Simulation summary

| Formula | Symmetry | Case | Theory | Remark | Result |
|---|---|---|---|---|---|
| Ga$_8$Co$_2$Mn(110) slab | Cmmm, no. 65 | thickness t = 12.8 Å | r²SCAN | - | net magnetic moment μ 0.30 μB per atom |
| CsCl-type LaTl | Pm-3m | - | PET-OMAD-S (machine-learned potential) | - | formation energy from the elements -0.45 eV per atom |
| CoIr$_5$(10-10) slab | P-62m, no. 189 | thickness t = 16.1 Å | GGA-PBEsol | not the ground state | ⟨d$_{NN}$⟩ 2.588 Å; vertical distance between the film's topmost and bottommost nuclei 14.57 Å; minimum atomic pair distance r$_{min}$ 2.518 Å |
| ZnScMg$_2$(110) slab | P4mm, no. 99 | thickness t = 13.3 Å | GGA-PBEsol | - | work function Φ 3.62 eV |
| Al$_3$Pt$_2$Rh(110) slab | P4/mmm, no. 123 | thickness t = 6.2 Å | r²SCAN | - | work function Φ 4.97 eV |
| In$_2$CuNi$_2$ | - | (11-20)-oriented film, ~8 Å thick, indexed on the ordered crystal's axes, outermost In replaced by Ag | GGA-PBEsol | - | ⟨d$_{NN}$⟩ 2.474 Å; out-of-plane distance between the outermost atoms 6.897 Å; nearest-neighbor distance between a substituted site and the rest of the film 2.485 Å |
| ordered In$_{0.125}$Ga$_{0.5}$Al$_{0.375}$P | Pm, no. 6 | substitutional Sn on the Ga site (site 3 of 3), substitution level 1/8 | HSE | doubtful: it includes the strain energy of another functional's geometry | substitution energy E$_{sub}$ 2.09 eV |
| PtNi2B | Cmcm | - | AM05 | - | DOS within ~0.4 eV of E$_F$ 0.709 states/eV per atom |
| La2Ir3PdAl4 | P-4m2 | - | r²SCAN | - | cell length a 4.263 Å; cell length c 10.46 Å |
| Ag4Te11SI4 | P1 | middle pair | HSE | - | theoretical width of the largest electronic gap close to E$_F$ 1.831 eV; theoretical energy separation between the highest filled and lowest empty states 1.831 eV; pair interaction energy (negative = attractive) -0.025 eV |
| Ag2Al7 | P-31m | (11-20) surface, 10.2 Å film | r²SCAN | - | ⟨d$_{NN}$⟩ 2.698 Å; vertical distance between the film's topmost and bottommost nuclei 8.842 Å; minimum atomic pair distance r$_{min}$ 2.658 Å |
| Y3Zr3TaN8 | R-3m | neutral Ta-on-Zr antisite, 30-atom cell, from the pure elements | GGA-PBEsol | - | E$_f$ 1.37 eV |
| GaAl3InBP6 | Cm | - | PET-MAD-S 1.6+D3(BJ) (machine-learned potential) | - | G$_H$ 50.96 GPa; polycrystalline Young's modulus (Hill) 128.0 GPa; frequency of the highest optical mode at Γ in the computed cell 632.5 cm-1; Voigt-Reuss-Hill Poisson ratio ν$_{VRH}$ 0.256; theoretical Vickers hardness (H$_v$, empirical model) 7.695 GPa; polycrystalline longitudinal sound velocity 6.882 km s⁻¹ |
| RhLa$_3$Se$_2$ | - | (001)-oriented film, thickness ≈ 9 Å, indices referred to the ordered cell | BEEF-vdW | - | work function Φ 3.04 eV |
| Au$_2$ScMg | P6$_3$/mmc, no. 194 | neutral Mg-on-Sc antisite, 32 atoms/cell | v2-sregTM | - | DOS within ~0.4 eV of E$_F$ 0.546 states/eV per atom |
| SrRh6SbAs3 | P-6m2 | - | HISS | - | DOS within ~0.4 eV of E$_F$ 0.364 states/eV per atom |
| PuSi(001) slab | Pnma, no. 62 | thickness t = 8.4 Å | r²SCAN | - | DOS within ~0.2 eV of E$_F$ 0.956 states/eV per atom; spin polarisation near the Fermi level 72.07 %; max. atomic spin moment m$_s$ 5.564 Bohr magnetons |
| CuAu$_2$Ti(110) slab | P4/mmm, no. 123 | thickness t = 8.4 Å | r²SCAN | - | ⟨d$_{NN}$⟩ 2.678 Å; vertical distance between the film's topmost and bottommost nuclei 6.451 Å; minimum atomic pair distance r$_{min}$ 2.642 Å |
| Ni$_6$CoGe | P-6m2, no. 187 | middle impurity pair | HSE | doubtful: the run may have ended in a false, metastable or unconverged electronic or spin state | DOS within ~0.4 eV of E$_F$ 0.371 states/eV per atom; spin polarisation near the Fermi level -42.43 %; net μ$_{spin}$ per cell 12 Bohr magnetons |
| ordered Ba$_{0.5}$Sr$_{1.5}$NiO$_4$ | Amm2, no. 38 | - | PET-OMat-S (machine-learned potential) | - | volume 14.0 Å3/atom |
| NbTa$_3$C | C2/m, no. 12 | - | GGA-PBEsol | without LO-TO splitting | ω$_{max}$(Γ) 778 cm-1 |
| Pt$_5$Ti(100) slab | Cmmm, no. 65 | thickness t = 3.9 Å | GGA-PBEsol | - | theoretical band gap 0.00 eV |
| ordered SrS$_{0.25}$Se$_{0.75}$ | P2/c, no. 13 | neutral Sr vacancy defect (next to 2 S and 4 Se), 32 atoms/cell | r²SCAN | doubtful: the moment doesn't fit the electron count, so bands are partly filled on this k-mesh | theoretical width of the largest electronic gap close to E$_F$ 2.702 eV; theoretical energy separation between the highest filled and lowest empty states 0.000 eV |
| ordered Zr$_{0.5}$Ti$_{1.5}$N(010) slab | Amm2, no. 38 | thickness t = 3.5 Å | GGA-PBEsol | - | surface energy 2.35 J/m² |
| GaRhCaSr(11-20) slab | R3m, no. 160 | thickness t = 10.6 Å | HSE | doubtful: it includes the strain energy of another functional's geometry | surface energy 0.72 J/m² |
| Mn$_2$YSi$_2$(100) slab | I4/mmm, no. 139 | thickness t = 5.8 Å | HSE | - | theoretical band gap 0.00 eV |
| Mo$_5$Nb$_2$TaC$_8$ | Pm, no. 6 | - | HSE | - | DOS within ~0.4 eV of E$_F$ 0.383 states/eV per atom |
| GaIn$_5$As$_3$Sb$_3$ | P3m1, no. 156 | neutral In vacancy defect (site 1 of 5), 36-atom supercell, referenced to the pure elements | r²SCAN | doubtful | E$_f$ 2.08 eV |
| AgNCO | P2$_1$/m, no. 11 | substitutional Bi on the C site, substitution level 1/8 | HSE | doubtful: it includes the strain energy of another functional's geometry | substitution energy E$_{sub}$ 3.91 eV |
| Al$_4$Ga$_6$AsN$_3$P$_6$ | C2, no. 5 | - | r²SCAN | - | m$_h$* (harmonic average over directions) 0.316 m₀; mixing energy relative to Ga$_3$Al$_2$N$_2$P$_3$ and Ga$_3$Al$_2$As$_2$P$_3$ in the I-4m2 structure 5.327 meV/atom |
| Ag$_3$Au$_2$(010) slab | Immm, no. 71 | thickness t = 6.1 Å | r²SCAN | - | DOS within ~0.2 eV of E$_F$ 0.292 states/eV per atom |
| Ti$_3$GeN$_2$ | P6$_3$/mmc, no. 194 | - | SG4 | - | DOS within ~0.4 eV of E$_F$ 0.455 states/eV per atom |